Calculated properties

formula; symmetry; theory; result
La2Ta3O8S2; Pnnm, #58; r²SCAN; "modulus of elasticity in shear 70 GPa; Young's modulus (Y) 182 GPa"
SrZnO2; I-4m2, #119; r²SCAN; B_0 122 GPa